DFT results

PdRh4Sc5 (P4/mmm, no. 123) by DFT-r2SCAN => absorption cross section per particle volume (C_abs/V) for a small sphere immersed in water, 400 to 700 nm 24 μm²/μm³, absorption cross section per particle volume (C_abs/V) for a small sphere immersed in water, 700 to 1350 nm 6.2 μm²/μm³
C20H18N8NiS4 (P-1) by r²SCAN+rVV10 => H 1s electron count per atom (filled states) 0.6, centroid of the occupied H 1s PDOS (E_VBM = 0) -7.18 eV, S 3p electron count per atom (filled states) 4.3, centroid of the occupied S 3p PDOS (E_VBM = 0) -3.51 eV
BiSbSr (Cmcm, no. 63) by r²SCAN+rVV10 => average volume per atom 32 Å^3/atom
F2InOW (P4/mmm, no. 123) by r²SCAN+U => electron effective mass m* 0.37 mₑ
H2O4S (P21/c, no. 14) by r²SCAN+rVV10 => conduction-band density-of-states effective mass 0.55 mₑ, 300 K effective density of conduction-band states N_C 1e+19 per cm³, energy separation between the two lowest conduction bands 1.55 eV, m_h 15 mₑ, hole density-of-states effective mass 12 mₑ, hole effective density of states (Nv) at 300 K 1e+21 per cm³
MoTe4V (Cm, no. 8) by r²SCAN+rVV10 => V spin moment magnitude (with SOC) 0.71 μB, Mo spin moment magnitude (with SOC) 0.19 μB
HfTa4Mo (C2/m) by DFT-r2SCAN => average volume per atom 18 Å^3/atom
C38H30S2 (P-1, no. 2) by r²SCAN+rVV10 shifted to the HSE06 gap => index of refraction at 40° to the a-axis for a wavelength of 589 nm 0.08, real part of the refractive index at 589 nm with the electric field 46° off the b axis 1.75, real part of the refractive index at 589 nm with the electric field 44° off the b axis 2.18